First-principles data

DD-RSH-CAM gives Gd substituting for Ga in gallium(III) nitride an only thermodynamically stable charge state of 0.00 e. r2SCAN+rVV10 with HSE06 band edges gives O on S's site in 2H-MoS2 (P63/mmc) an only thermodynamically stable charge state of 0.00 e. r2SCAN with HSE06 band edges predicts that a substitutional Zr impurity in germanium (remark: a further charge may be stable; this method missed its lab check) has an only thermodynamically stable charge state of 0.00 e. r2SCAN+rVV10 with HSE06 band edges predicts that Ba on Sn's site in alpha-SnO (P4/nmm) (remark: this method missed its lab check) has an only thermodynamically stable charge state of 0.00 e.